DFT-LDA gives a Bi substitutional on Mo in NbMoS2Se2 (P-6m2, no. 187) (1 in 4) (remark: doubtful: it includes the strain energy of another functional's geometry) a substitution energy of 4.99 eV.
vdW-DF-C09 gives a Cl substitutional on S (site 2 of 3) in Ti5S8 (C2/m, no. 12) (1 in 16) (remark: doubtful: it includes the strain energy of another functional's geometry) a substitution energy of 0.09 eV.
DFT-LDA gives a Pb substitutional on Sb in Bi5Sb3 (R3m, no. 160) (1 in 12) (remark: doubtful) a substitution energy of 0.30 eV.
PET-MAD-S 1.6 (machine-learned potential) gives a S substitutional on Se (site 2 of 4) in WHf3Se8 (Pmm2, no. 25) (1 in 16) (remark: doubtful: it includes the strain energy of another functional's geometry) a substitution energy of -0.43 eV.
MACE-MPA-0 (machine-learned potential) predicts that In substituting for Ir in RuIr (R-3m) (1 in 16) has a substitution energy of 0.97 eV.
GGA-PBEsol predicts that a Cu substitutional on Zr in HZO (I41/a, no. 88) (1 in 4) has a substitution energy of 11.45 eV.
GGA-PBE predicts that a S substitutional on Ge in wurtzite SiGe (P63mc, no. 186) (1 in 18) has a substitution energy of 1.33 eV.
PET-MAD-S 1.6 (machine-learned potential) gives a Si substitutional on Al (site 2 of 3) in GaAl3O6 (P1, no. 1) (1 in 9) a substitution energy of 2.61 eV.
r²SCAN gives S substituting for P (site 2 of 2) in B5P3As2 (Imm2) (1 in 9) a substitution energy of 2.04 eV.
GGA-PBE predicts that an I substitutional on Se (next to 2 Sn and 1 Zr) in ZrSnS2Se2 (Pm, no. 6) (1 in 8) (remark: doubtful: it includes the strain energy of another functional's geometry) has a substitution energy of -0.55 eV.
r²SCAN gives a Ga substitutional on In (site 4 of 4) in In4P3As (R3m, no. 160) (1 in 16) a substitution energy of -0.03 eV.
r²SCAN predicts that a Pb substitutional on Ca in Ca2NiH4 (Cmmm, no. 65) (1 in 8) (remark: doubtful: it includes the strain energy of another functional's geometry) has a substitution energy of 1.30 eV.
r²SCAN predicts that Mo substituting for Zr in ZrTi3N4 (Cmmm) (1 in 4) (remark: doubtful: it includes the strain energy of another functional's geometry) has a substitution energy of 2.72 eV.
PET-OMat-S (machine-learned potential) predicts that a Mn substitutional on Ru in B2 AlRu (1 in 16) has a substitution energy of 0.11 eV.
MACE-MPA-0 (machine-learned potential) predicts that a Pb substitutional on Al (site 1 of 3) in InAlN2 (Cm, no. 8) (1 in 9) has a substitution energy of 4.68 eV.
PET-MAD-S 1.6 (machine-learned potential) gives a Cd substitutional on In (site 3 of 3) in PtHgIn (P3m1, no. 156) (1 in 12) a substitution energy of 0.41 eV.
WC gives a P substitutional on Se in HgZnSSe (Pmm2, no. 25) (1 in 8) (remark: doubtful: it includes the strain energy of another functional's geometry) a substitution energy of 1.21 eV.
GGA-PBE gives a P substitutional on S in InAlS3 (R3c, no. 161) (1 in 18) a substitution energy of 2.12 eV.
vdW-DF gives a Ta substitutional on Nb in WNbS3Te (P3m1, no. 156) (1 in 4) (remark: doubtful: it includes the strain energy of another functional's geometry) a substitution energy of 0.22 eV.
r²SCAN predicts that an O substitutional on N in ScAlN2 (R-3m, no. 166) (1 in 14) (remark: doubtful: it includes the strain energy of another functional's geometry) has a substitution energy of -2.28 eV.
r2SCAN+rVV10 predicts that a Ge substitutional on Bi (site 2 of 3) in Bi3SbTe6 (R3m, no. 160) (1 in 12) has a substitution energy of 0.83 eV.
PET-OMat-S (machine-learned potential) gives a Sn substitutional on As (next to 4 Ga) in Ga2AlPAs2 (P3m1, no. 156) (1 in 8) a substitution energy of 1.53 eV.
SevenNet-0 (machine-learned potential) predicts that a Pb substitutional on Ti (next to 1 C and 5 N) in Hf3Ti3C2N4 (Cm, no. 8) (1 in 9) has a substitution energy of 6.61 eV.
AM05 gives Sb substituting for W (site 2 of 2) in WMoN2 (P3m1) (1 in 8) (remark: doubtful: it includes the strain energy of another functional's geometry) a substitution energy of 5.17 eV.
GGA-PBEsol gives P substituting for O in Zr3O (R-3c) (1 in 8) (remark: doubtful: it includes the strain energy of another functional's geometry) a substitution energy of 3.98 eV.
GGA-PBE predicts that an As substitutional on Si in LaCuSi (P63/mmc, no. 194) (1 in 8) (remark: doubtful: it includes the strain energy of another functional's geometry) has a substitution energy of -1.23 eV.
GGA-PBE predicts that Si substituting for Al in AlPO4 (I-4) (1 in 5) (remark: doubtful: it includes the strain energy of another functional's geometry) has a substitution energy of 4.73 eV.
PET-OMat-S (machine-learned potential) predicts that a Bi substitutional on Zr in rock-salt zirconium carbide (1 in 16) has a substitution energy of 7.17 eV.
r2SCAN+SOC gives a Ge substitutional on Si in CaF2-type cobalt disilicide (1 in 16) a substitution energy of 0.77 eV.
GGA-PBE gives an In substitutional on Si (site 3 of 3) in Sn2Si3CGe4 (Imm2, no. 44) (1 in 9) a substitution energy of 0.51 eV.
GGA-PBEsol gives a Ga substitutional on Cd in MgCdZn2O4 (Amm2, no. 38) (1 in 4) a substitution energy of -1.84 eV.
r²SCAN predicts that In substituting for Au (site 2 of 2) in Au3Ag3Sn2 (Amm2) (1 in 12) (remark: doubtful: it includes the strain energy of another functional's geometry) has a substitution energy of 0.26 eV.